compound	symmetry	system	functional	remark	result
TaCo2Al	Fm-3m	Mn substituting for Ta, 1 in 8	r2SCAN meta-GGA	-	ΔE_sub 0.47 eV
CsLiTeCl6	P312	-	r2SCAN meta-GGA	-	enthalpy of formation -1.40 eV per atom
CrSeBr	-	two-dimensional (2D) nanosheet	HSE06 hybrid DFT	-	EA 5.43 eV
Fe4PdNi5	Pmmm	neutral nickel vacancy (site 2 of 3), supercell of 40 atoms	r2SCAN meta-GGA	-	average outward displacement of the defect's nearest neighbors -0.020 Å; greatest distance moved by any host atom 0.051 Å
(001) MgRhZn surface	I4/mmm	film 20.4 angstroms in thickness	DFT-LDA	doubtful: it includes the strain energy of another functional's geometry	surface energy 1.04 J/m^2
(11-20) YHfP2 surface	R-3m	film 5.7 angstroms in thickness	WC	doubtful: it includes the strain energy of another functional's geometry	surface energy 1.79 J/m^2
YAlO3	R-3c	-	DD-r2SCANH	-	calculated largest energy gap near the Fermi level 7.880 eV; calculated gap between the highest occupied and lowest unoccupied levels 7.880 eV
Cd2Zn2Hg2S3Se3	Cm	-	SOGGA11-X	-	absorption edge at α = 10 μm⁻¹ 3.644 eV; reflectance R at λ = 589 nm 16.30 %; refractive index at 589 nm 2.354; optical extinction coefficient at a wavelength of 589 nm 0.000; refractive index at 193 nm 2.398; optical extinction coefficient at a wavelength of 193 nm 1.046
NaHgPO4	Cmcm	silicon-on-phosphorus substitution, on 1 of 4 sublattice sites	r2SCAN+D3(BJ)	-	ΔE_sub 1.61 eV
Bi3InTe6	Cmc21	-	DFT (PBEsol)	doubtful: the gap is so narrow that the bands may be inverted	directionally averaged hole effective mass (harmonic mean) 0.331 m₀
(11-20) Mg2CdHgTe4 surface	P3m1	film 9.2 angstroms in thickness	HISS	-	valence band maximum below the vacuum level 6.16 eV
Ag5Al4	I4/mmm	-	DFT-LDA	-	density of states within about 0.4 eV of the Fermi energy 0.349 states/eV per atom
InP	-	(110) film, about 10 Å thick, with As for the outermost P	DFT-LDA	-	valence band maximum below the vacuum level 5.01 eV
LiCo2O4 spinel	-	neutral oxygen vacancy, supercell of 28 atoms	HSE06 hybrid DFT	-	total spin moment per cell 2 Bohr magnetons; highest spin moment of any atom 1.623 Bohr magnetons
KBO2	R-3c	neutral oxygen vacancy (6-fold site), supercell of 48 atoms	HSE06 hybrid DFT	-	calculated largest energy gap near the Fermi level 3.482 eV; calculated gap between the highest occupied and lowest unoccupied levels 3.482 eV
TaMnGa2	P4/mmm	neutral Ga vacancy, 32-atom cell	r2SCAN meta-GGA	-	density of states within about 0.4 eV of the Fermi energy 0.472 states/eV per atom; spin polarization near the Fermi level -14.05 %; highest spin moment of any atom 3.639 Bohr magnetons